Calculated properties

TiO2 in the rutile structure with Al on 2 of the Ti sites and 1 O site left vacant in 12 formula units, one special quasirandom structure, relaxed to zero stress, P1, a ≤ b in the ideal rutile setting | r²SCAN+rVV10 (remark: this method missed its lab check; the cell is polar, so this may be a frozen ferroelectric's response; undoped rutile TiO2 comes out much too soft) | soft-mode wavenumber along a: 65 cm-1 | b-axis soft-mode frequency: 65 cm-1 | soft-mode frequency ωs in the c direction: 90 cm-1 | fractional soft-mode contribution to ε_ion along a: 0.28 | soft-mode dielectric strength normalised to the sum over all polar phonons (E ∥ b): 0.31 | relative contribution of the soft mode to the lattice dielectric constant along c: 0.15